Computed values

Formula & Case & Functional & Remark & q_N (IAO, ground state) [e] \\
\hline
polar-oriented Al$_{0.25}$Ga$_{0.75}$N with Si$_{3}$N$_{4}$ overlayers & N atom (bonded to 1 N at 1.51 Å and 2 Si at 1.80 to 1.90 Å; 3.1 Å from the defect's centre; 2.2 Å into the amorphous Si3N4 from the interface at the N face (000-1) of Al0.25Ga0.75N) at an N dangling bond (backed by two Ga and one Al) (charge +1; 0.6 Å into the Al0.25Ga0.75N from the interface at the N face (000-1) of Al0.25Ga0.75N) in a stack & DFT-HSE06 & one small model of the interface; the defect has rebonded away from its first site & -0.72 \\